With rev-vdW-DF2, we obtain for the band of the Si-C stretch of CH2 bonded to C and Si (mixed with the symmetric Si-O stretch of O bonded to two Si; skeletal bend at Si bonded to C, two Cl and O; one mode per cell) at the reacting site after the step O-H* + Si(nPr)Cl3 → O-Si(nPr)Cl2* + HCl on Q³ α-cristobalite SiO₂(101) surface (4.9 SiOH nm⁻²) (A_cell = 1.6 nm²) (remark: such values missed their lab check in r2SCAN+rVV10; the product may have lower forms) a harmonic wavenumber of 762 cm-1.